We ran optB88-vdW//rev-vdW-DF2 on the HCl* + O* -> OH* + Cl* step on the Mo(321) slab (remark: the same calculation in rev-vdW-DF2 missed its lab check; a lower minimum lies just before the saddle; no saddle was found on the path; the top lies below the separated reactants or products) and found that its E_max(proposed path) − ΣE(separately adsorbed reactants) is -0.13 eV.

We ran r2SCAN+rVV10//rev-vdW-DF2 on the HCl* + O* -> OH* + Cl* step on the Rh(111) slab (remark: the same calculation in rev-vdW-DF2 missed its lab check; no saddle, as the path falls straight to the products; the slab's lower magnetic state isn't used; the top lies below the separated reactants or products) and found that its E_max(proposed path) − ΣE(separately adsorbed reactants) is -0.07 eV.